Simulation summary

| formula | symmetry | theory | elastic constant (C44) [GPa] | elastic constant (C55) [GPa] | elastic constant (C66) [GPa] | elastic constant (C15) [GPa] | elastic constant (C25) [GPa] | elastic constant (C35) [GPa] |
|---|---|---|---|---|---|---|---|---|
| monoclinic Ca₃YTi₄O₁₂ | Pm | r²SCAN+U | 109 | 85.8 | 97.4 | 4.6 | 2.8 | -2.6 |